According to r²SCAN, an O atom (bonded to 2 In and 1 Ga at 1.84 to 2.11 Å) in amorphous In-Ga-Zn-O (In:Ga:Zn = 3:1:1) (defect-free quenched configuration #3) (remark: such values missed their lab check; a learned potential made the glass) has a ¹⁷O quadrupole coupling C_Q (eQV_zz/h) of 4.42 MHz and a η_Q of 0.68.